## platinous sulfide (space group P4_2/m, tetragonal), (100) plane strained biaxially by -1%
LDA results
remark: doubtful: the gap is so narrow that the bands may be crossed or inverted
calculated smallest direct gap: 0.150 eV
observed: unstrained PtS (tetragonal, B17, P42/mmc): optical gap = 0.8 eV (polycrystal)

## ZnAl2GeN4 (space group Pm, monoclinic)
HSE06@PBE results
calculated smallest direct gap: 3.058 eV

## Y2SiWO8 (space group I-4)
GGA-PBEsol results
calculated smallest direct gap: 3.064 eV

## NaNbS2 (space group P-6m2, hexagonal), -3% (0001) biaxial strain, out-of-plane dimension fixed
HLE17 results
calculated smallest direct gap: 1.633 eV

## LiLu2NbO6 (space group P2_1/c, monoclinic), (010) plane strained biaxially by -0.8%
HSE results
calculated smallest direct gap: 5.301 eV
energy relative to the unstrained cell: 0.782 meV/atom
mean in-plane stress, positive in tension: -1.338 GPa

## BeCdZnSe3 (space group Imm2, orthorhombic)
HSE results
calculated smallest direct gap: 2.426 eV

## C4H20Al4Cl2P2O6 (space group P-1, triclinic)
rVV10 results
remark: doubtful: the cell isn't fully relaxed
calculated smallest direct gap: 2.287 eV

## PbCd3Te4 (space group R3m)
HSE results
calculated smallest direct gap: 1.728 eV

## ordered Sn0.5Ge0.5Se0.25Te0.75 (space group Cm, monoclinic), applied [010]–[001] shear of +3%
GGA-PBEsol results
remark: doubtful: the gap is so narrow that the bands may be crossed or inverted
calculated smallest direct gap: 0.277 eV

## corundum-type gallia, applied [11-20]–[1-100] shear of +4.5%
GGA-PBEsol results
calculated smallest direct gap: 2.833 eV
observed: unstrained Ga2O3 (α (corundum), R-3c): smallest direct gap = 5.3 eV

## copper zinc tin sulphide (space group Pmn2_1, orthorhombic), at 12 GPa
r²SCAN+D3(BJ) results
calculated smallest direct gap: 0.862 eV

## Rb2CaSn2Se4 (space group C2/m, monoclinic)
HSE results
calculated smallest direct gap: 1.262 eV